Computed values

* Bi2O3 (R-3c): LAK (remark: doubtful: it includes the strain energy of another functional's geometry) formation energy -1.30 eV/atom [measured: Bi2O3 (P21/c): formation enthalpy -573.9 kJ/mol]
* CdHg2Se2Te (Imm2): HSE06 formation energy -0.42 eV/atom